Simulation summary

| Crystal | Space group | Case | Method | Remark | Result |
|---|---|---|---|---|---|
| orthorhombic RhSi | Pnma, no. 62 | unsupported Ø 0.43 nm nanowire with [100] axial orientation, made, wire stoichiometry Rh3Si3, 6 atoms in the 1D unit cell, temperature 300 K, axial current flow | RPBE on rescaled r2SCAN geometries | not checked against measurements; partly reconstructed from the ideal cut | ballistic Landauer conductance 1.00 G₀; ballistic conductance normalised to cross-sectional area 0.513 ×10¹⁵ S/m²; ballistic conductance per unit area relative to bulk 4.43; conductivity relative to bulk at the same constant relaxation time 9.57 |
| tetragonal NbP | I4_1md, no. 109 | unsupported Ø 0.78 nm nanowire with [110] axial orientation, made, wire stoichiometry Nb7P7, 14 atoms in the 1D unit cell, temperature 300 K, axial current flow | PBEsol on rescaled r2SCAN geometries | not checked against measurements | ballistic Landauer conductance 3.46 G₀; ballistic conductance normalised to cross-sectional area 0.574 ×10¹⁵ S/m²; ballistic conductance per unit area relative to bulk 7.98; conductivity relative to bulk at the same constant relaxation time 5.92; majority-spin fraction of the ballistic conductance 35 % |
| RuAl | Pm-3m | free-standing 1.47 nm diameter [100] nanowire, 38 atoms per repeat, as Al19Ru19, 300 K, current along the wire | RPBE on rescaled r2SCAN geometries | not checked against measurements; functionals differ widely on its moments; the k-mesh may miscount a channel; another spin state competes | ballistic Landauer conductance 21.0 G₀; ballistic conductance normalised to cross-sectional area 0.940 ×10¹⁵ S/m²; ballistic conductance per unit area relative to bulk 0.757; conductivity relative to bulk at the same constant relaxation time 0.449; majority-spin fraction of the ballistic conductance 49 % |
| cubic Ir | Fm-3m, no. 225 | unsupported Ø 0.63 nm nanowire with [110] axial orientation, made, longitudinal transport at 300 K, 6 atoms per period | RPBE on rescaled r2SCAN geometries | not checked against measurements; the relaxation wasn't fully converged; functionals differ widely on its moments | G_ball (ΔE_F = -0.2 eV) 8.40 G₀; G_ball (ΔE_F = -0.1 eV) 8.21 G₀; G_ball (ΔE_F = +0.1 eV) 8.31 G₀; G_ball (ΔE_F = +0.2 eV) 6.63 G₀ |
| cubic Ta | Im-3m, no. 229 | unsupported Ø 1.32 nm nanowire with [100] axial orientation, made, longitudinal transport at 300 K, 25 atoms per period | PBEsol on rescaled r2SCAN geometries | not checked against measurements; functionals differ widely on its moments | G_ball (ΔE_F = -0.2 eV) 25.1 G₀; G_ball (ΔE_F = -0.1 eV) 27.6 G₀; G_ball (ΔE_F = +0.1 eV) 23.1 G₀; G_ball (ΔE_F = +0.2 eV) 21.3 G₀ |
| Al | Fm-3m | free-standing 1.03 nm diameter [100] nanowire, 21 atoms per repeat, 300 K, current along the wire | RPBE on rescaled r2SCAN geometries | not checked against measurements | ballistic Landauer conductance 16.0 G₀; ballistic conductance normalised to cross-sectional area 1.43 ×10¹⁵ S/m²; ballistic conductance per unit area relative to bulk 0.938; conductivity relative to bulk at the same constant relaxation time 0.684 |
| cubic AlPt | P2_13, no. 198 | unsupported Ø 1.5 nm nanowire with [110] axial orientation, made, wire stoichiometry Al42Pt42, 84 atoms in the 1D unit cell, temperature 300 K, axial current flow | PBEsol on rescaled r2SCAN geometries | not checked against measurements; functionals differ widely on its moments; the k-mesh may miscount a channel | G_ball (ΔE_F = -0.2 eV) 4.29 G₀; G_ball (ΔE_F = -0.1 eV) 4.05 G₀; G_ball (ΔE_F = +0.1 eV) 4.40 G₀; G_ball (ΔE_F = +0.2 eV) 3.19 G₀ |
| CoSi | P213 | free-standing 1.08 nm diameter [100] nanowire, 38 atoms per repeat, as Co19Si19, 300 K, current along the wire | RPBE on rescaled r2SCAN geometries | not checked against measurements; functionals differ widely on its moments | G_ball (ΔE_F = -0.2 eV) 3.08 G₀; G_ball (ΔE_F = -0.1 eV) 3.10 G₀; G_ball (ΔE_F = +0.1 eV) 2.93 G₀; G_ball (ΔE_F = +0.2 eV) 2.44 G₀ |
| hexagonal Ru | P6_3/mmc, no. 194 | unsupported Ø 0.47 nm nanowire with [10-10] axial orientation, made, longitudinal transport at 300 K, 6 atoms per period | RPBE on rescaled r2SCAN geometries | not checked against measurements | G_ball (ΔE_F = -0.2 eV) 3.15 G₀; G_ball (ΔE_F = -0.1 eV) 2.48 G₀; G_ball (ΔE_F = +0.1 eV) 3.17 G₀; G_ball (ΔE_F = +0.2 eV) 2.85 G₀ |
| cubic NiSi2 | Fm-3m, no. 225 | unsupported Ø 1.21 nm nanowire with [100] axial orientation, made, wire stoichiometry Ni16Si32, 48 atoms in the 1D unit cell, temperature 300 K, axial current flow | PBEsol on rescaled r2SCAN geometries | not checked against measurements | ballistic Landauer conductance 7.54 G₀; ballistic conductance normalised to cross-sectional area 0.502 ×10¹⁵ S/m²; ballistic conductance per unit area relative to bulk 0.910; conductivity relative to bulk at the same constant relaxation time 0.525 |
| TiAl | P4/mmm | free-standing 0.78 nm diameter [001] nanowire, indices of the four-atom cell, 12 atoms per repeat, as Al6Ti6, 300 K, current along the wire | RPBE on rescaled r2SCAN geometries | not checked against measurements; very sensitive to the Fermi level | G_ball (ΔE_F = -0.2 eV) 4.85 G₀; G_ball (ΔE_F = -0.1 eV) 3.46 G₀; G_ball (ΔE_F = +0.1 eV) 3.44 G₀; G_ball (ΔE_F = +0.2 eV) 5.53 G₀ |
| cubic W | Im-3m, no. 229 | unsupported Ø 0.47 nm nanowire with [111] axial orientation, made, longitudinal transport at 300 K, 3 atoms per period | r²SCAN | not checked against measurements; magnetic here, unlike the bulk, perhaps spuriously; functionals differ widely on its moments; another spin state competes | G_ball (ΔE_F = -0.2 eV) 5.57 G₀; G_ball (ΔE_F = -0.1 eV) 4.87 G₀; G_ball (ΔE_F = +0.1 eV) 5.38 G₀; G_ball (ΔE_F = +0.2 eV) 5.61 G₀ |